First-principles data

InGaZnO4 in the amorphous state, Ga atom (bonded to 5 O; 3.89 Å from the defect) at an O vacancy holding one H (charge +1; as H on metal; the missing O was bonded to 2 In and 1 Zn; nearest metals In at 2.1 Å, In at 2.1 Å, Zn at 2.3 Å, Ga at 2.9 Å and Zn at 3.1 Å) by r2SCAN meta-GGA (remark: not checked against measurements; a learned potential made the glass; the structure isn't a minimum in HSE06; without the cell's charged background, about 0.2 eV higher per unit of positive charge; with the core hole its sign may differ) => ΔEB(Ga 1s, initial state) with respect to the pristine-film Ga average -0.18 eV, initial-state ΔBE(Ga 1s) vs. the same atom without the defect 0.07 eV